## a-SiO<sub>2</sub> with a surface OH coverage of 4.1 per nm², (2,4-dimethylpentadienyl)(ethylcyclopentadienyl)ruthenium adsorbed on a full inhibitor layer of (dimethylamino)trimethylsilane (bound by SiMe3(NMe2) + H* → SiC3H9* + C2H7N; 2.8 per nm²), 1.45 nm² of surface per supercell
HSE06-D3(BJ)//r2SCAN+rVV10 results
remark: not checked against measurements; one patch of a glass that a learned potential made; the slab has a lower form
E<sub>ads</sub> of the molecule (negative = bound): -0.61 eV

## bare TiN(100), MoCl5 adsorbed on a full inhibitor layer of 1-hexyne (bound by BuCCH → C6H9* + ½ H2; 5.6 per nm²), less one molecule per cell,, 1.78 nm² cell
optB88-vdW//r2SCAN+rVV10 results
remark: not checked against measurements; the adsorbed precursor is ionized, so this holds only at about one per cell
E<sub>ads</sub> of the molecule (negative = bound): -1.60 eV

## amorphous Si3N4 with 4.3 F and 4.3 NH per nm², Mo(CO)6 adsorbed, 1.16 nm² cell
rev-vdW-DF2//r2SCAN+rVV10 results
remark: not checked against measurements; one patch of a glass that a learned potential made; the slab has a lower form
E<sub>ads</sub> of the molecule (negative = bound): -0.49 eV

## bare (110) face of tungsten, tetrakis(dimethylamido)hafnium adsorbed on a full inhibitor layer of methoxytrimethylsilane (bound by SiMe3(OMe) → SiC4H11O* + ½ H2; 2.7 per nm²), 1.48 nm² of surface per supercell
r2SCAN+rVV10 results
remark: not checked against measurements
E<sub>ads</sub> of the molecule (negative = bound): -0.66 eV

## bare (0001) face of ruthenium, MoCl5 adsorbed on a full inhibitor layer of acetic acid (bound by AcOH → C2H3O2* + ½ H2; 7.6 per nm²), 1.57 nm² of surface per supercell
optB88-vdW//r2SCAN+rVV10 results
remark: not checked against measurements; the adsorbed precursor is ionized, so this holds only at about one per cell
E<sub>ads</sub> of the molecule (negative = bound): -1.56 eV

## bare (110) face of molybdenum, MoOCl4 adsorbed on a full inhibitor layer of butylphosphonic acid (bound by BuPO3H2 → PC4H10O3* + ½ H2; 5.9 per nm²), less one molecule per cell,, 1.54 nm² of surface per supercell
r2SCAN+rVV10 results
remark: not checked against measurements; the adsorbed precursor is ionized, so this holds only at about one per cell; the reference layer relaxed to a lower form
E<sub>ads</sub> of the molecule (negative = bound): -2.65 eV

## a-Al<sub>2</sub>O<sub>3</sub> with a surface OH coverage of 7.2 per nm², bis(tert-butylimido)bis(dimethylamido)molybdenum adsorbed on a full inhibitor layer of aniline (bound by aniline + OH* → C6H6N* + H2O; 4.5 per nm²), 1.11 nm² of surface per supercell
optB88-vdW//r2SCAN+rVV10 results
remark: not checked against measurements; crowded by its periodic images; one patch of a glass that a learned potential made; the slab has a lower form
E<sub>ads</sub> of the molecule (negative = bound): -1.11 eV

## a-HfO<sub>2</sub> with a surface OH coverage of 6.7 per nm², tetrakis(tert-butoxo)hafnium adsorbed on a full inhibitor layer of aniline (bound by aniline + OH* → C6H6N* + H2O; 4.2 per nm²), less one molecule per cell,, 1.19 nm² of surface per supercell
HSE06-D3(BJ)//r2SCAN+rVV10 results
remark: not checked against measurements; crowded by its periodic images; one patch of a glass that a learned potential made
E<sub>ads</sub> of the molecule (negative = bound): -1.20 eV